With r²SCAN+rVV10, we obtain for Bi2Sb2Se3STe2 (Pm, #6) ([100]–[010] shear strain: +2.25%) a calculated E_g (direct) of 0.721 eV.
Calculations on Ga2AlBAs4 (Cm) with B3LYP yield a calculated E_g (direct) of 1.913 eV.
Calculations on SnHgSTe (R3m, #160) with MACE-MPA-0 (machine-learned potential) (remark: without LO-TO splitting) yield a highest Γ-point phonon frequency of 178 cm^-1.
With GGA-PBE, we obtain for D022 TaAl3 (I4/mmm) a Debye temperature Θ_D from the average sound velocity of 508.6 K.